- Sr3Ti2AlO9 [P-3m1, no. 164], Nb at the Ti position, 1 in every 6 substituted: optPBE-vdW electronic DOS in a window of about ±0.4 eV centered on the Fermi energy 0.333 states/eV per atom
- LaRuIn5 [P4/mmm, no. 123], neutral Ru monovacancy, 28 atoms per supercell, pure elements as reference: PBEsol E_form 0.67 eV
- B2NP [P-4m2, no. 115], neutral P-on-N antisite defect, 64 atoms per supercell, pure elements as reference: HSE06 E_form 1.22 eV
- Ti2Mo6Al [C2/m, no. 12], (110) facet, t_film = 8.3 Å: LDA (remark: doubtful: it includes the strain energy of another functional's geometry) surface energy 3.06 J/m²
- HfTi4Se8Te2 [P-3m1, no. 164], Al at the Ti position (site 1 of 2), 1 in every 12 substituted: BEEF-vdW (remark: doubtful: it includes the strain energy of another functional's geometry) substitutional energy 1.67 eV
- Ba4Mo2SO7 [C2/m, no. 12]: PBEsol+DMFT largest screened d-shell local moment in the paramagnetic phase 0.914 μ_B, instantaneous d-shell moment (maximum over sites) 1.901 μ_B, quasiparticle mass enhancement factor m*/mb 2.073
- rhombohedral MoS2, As at the Mo position, 1 in every 16 substituted: r2SCAN+D3(BJ) substitutional energy 5.65 eV
- Cr2TiHf2N5 [R-3m, no. 166], neutral Cr-on-Ti antisite defect, 40-site supercell: r2SCAN+rVV10 electronic DOS in a window of about ±0.4 eV centered on the Fermi energy 0.294 states/eV per atom, spin polarisation near the Fermi level -3.65 %, largest local magnetic moment (spin contribution) 2.506 μ_B
- CsBr2 [I4/mmm], (100) surface, 12.2 Å film: r²SCAN calculated energy band gap 1.33 eV
- MgSc5 [P-6m2], Mn substituting for Sc (site 1 of 3), 1 in 20: PBEsol electronic DOS in a window of about ±0.4 eV centered on the Fermi energy 1.496 states/eV per atom, spin polarisation near the Fermi level -0.77 %, total magnetic moment per cell 1.519 μ_B, largest local magnetic moment (spin contribution) 3.376 μ_B
- FeB-type TiSi [Pnma], (110) surface, 9.5 Å film: r²SCAN electronic DOS in a window of about ±0.2 eV centered on the Fermi energy 0.496 states/eV per atom
- TiNbCAs [P-3m1, no. 164]: PBEsol second-order elastic constant C33 356.6 GPa, second-order elastic constant C44 184.5 GPa, Poisson's ratio (Voigt–Reuss–Hill average) 0.224, longitudinal acoustic velocity (polycrystalline average) 7.434 km/s, transverse acoustic velocity vT in polycrystalline form 4.432 km/s, elastic Debye temperature θD 613.6 K
- TiFe2Rh [F-43m, no. 216], (110) facet, t_film = 4.2 Å: vdW-DF (remark: doubtful: it includes the strain energy of another functional's geometry) surface energy 2.02 J/m²
- Ag2SiTe3 [P2_1/c, no. 14], (010) facet, t_film = 7.3 Å: optB88-vdW ionization potential 5.17 eV
- ScNi2P2 [I4/mmm, no. 139], (100) facet, t_film = 7.4 Å: HSE06 calculated energy band gap 0.00 eV
- CoPd2Al3 [P4/mmm, no. 123], (110) facet, t_film = 8.2 Å: PBEsol WF 4.91 eV
- Rb2TeO4 [I4/mmm, no. 139], F at the O position (next to 2 Te), 1 in every 20 substituted: SevenNet-0 (machine-learned potential) substitutional energy -1.87 eV
- BaSiTe3 [P-1], (010) surface, 7.7 Å film: SCAN E_vac − E_CBM 3.75 eV
- Hf5C4N [I4/m, no. 87], (110) facet, t_film = 10.3 Å: r²SCAN surface energy 2.95 J/m²
- Ti4CuAl [P4/mmm, no. 123], neutral Ti monovacancy (next to 4 Al and 8 Ti), 24 atoms per supercell, pure elements as reference: LDA (remark: doubtful: it includes the strain energy of another functional's geometry) E_form 2.60 eV
- Ga3AlTeSe3 [P3m1, no. 156]: HSE06+D3(BJ) calculated maximum bandgap in the neighbourhood of the Fermi energy 1.393 eV, calculated energy separation between the highest filled and lowest empty states 1.393 eV
- Au4Ga3Sn3 [P3m1, no. 156], neutral Au monovacancy (site 4 of 4), 40-site supercell: HSE06 electronic DOS in a window of about ±0.4 eV centered on the Fermi energy 0.303 states/eV per atom
- AgAl4 [C2/m, no. 12], Ge at the Al position, 1 in every 24 substituted: r²SCAN a 8.990 Å, lattice constant b 4.052 Å, cell length c 6.363 Å, average bond length at the dopant site (12 nearest neighbors) 2.883 Å, change in average atomic volume 0.353 %
- TiCuAl [P-6m2], (11-20) surface, 8.4 Å film: HSE06 WF 4.50 eV
- Pd7CuAs2 [I4/mmm, no. 139]: r²SCAN enthalpy of formation -0.28 eV per atom
- Nb2MnRu3 [P4/mmm, no. 123]: MS-PBEl magnetic moment per atom 0.74 μ_B/atom
- Ba2Au4ZnGa3 [C222, no. 21], Si at the Ga position (4-fold site), 1 in every 9 substituted: HSE06 electronic DOS in a window of about ±0.4 eV centered on the Fermi energy 0.409 states/eV per atom
- LaAuSi [P6_3mc, no. 186], neutral La monovacancy, 24-site supercell: HISS electronic DOS in a window of about ±0.4 eV centered on the Fermi energy 0.407 states/eV per atom
- Al2PSb [Cm], Se substituting for P (site 1 of 3), 16.7% Se: LDA calculated maximum bandgap in the neighbourhood of the Fermi energy 0.715 eV, calculated energy separation between the highest filled and lowest empty states 0.000 eV
- YPd5Sn [P4/mmm, no. 123], Sc at the Y position, 12.5% Sc substitution: PBEsol electronic DOS in a window of about ±0.4 eV centered on the Fermi energy 0.224 states/eV per atom
- KAlS2 [C2/c], neutral K vacancy, 32-atom cell, from the pure elements: r²SCAN E_form 4.11 eV
- Ta2SnSe4 [Cm], neutral Se vacancy (3-fold site), 35-atom cell, from the pure elements: PBEsol E_form 2.52 eV